Calculated properties

Q: What does HSE06 give for V_O with added Cl near the a-La2O3/a-SiO2 interface (1.8 Å into the amorphous La2O3 from interface 1) (remark: one site in one model; this method missed its lab check)?
A: The isotropic 139La hyperfine splitting constant of the atom bearing the most spin density, in the 0 charge state is 252.3 MHz.